[DFT-PBE] RuIrGaAl in P4mm, (110) surface, 8.5 Å film (remark: doubtful: it includes the strain energy of another functional's geometry): surface energy = 1.88 J/m²
[DFT (r2SCAN)] TiSnSe4 in P2/m, Bi-for-Se substitution (next to 1 Sn and 2 Ti), 1 in 16 (remark: doubtful: it includes the strain energy of another functional's geometry): substitution energy = 0.39 eV
[DFT (LDA)] GeSb2S4 in R3m, neutral Ge-on-Sb antisite (site 2 of 2), 28-atom cell, from the pure elements: formation energy = -0.29 eV
[DFT (LDA)] Hf2SnSiO8 in I-4m2: lattice constant a = 6.631 Å, lattice constant c = 6.323 Å
[DFT-PBEsol] AlN in F-43m, (110) face, 7.7 Å film: surface energy = 2.43 J/m²
[rev-vdW-DF2] Ti4CN3 in C2/m: density of states within about 0.2 eV of the Fermi level = 0.367 states/eV per atom
[SCAN] Ta4NbC5 in R-3m (remark: doubtful: it includes the strain energy of another functional's geometry): formation energy = -0.61 eV per atom
[HSE06@PBE] H2Al2SO3, neutral missing S atom in a sheet, 32-atom cell (remark: doubtful): ionization energy = 5.01 eV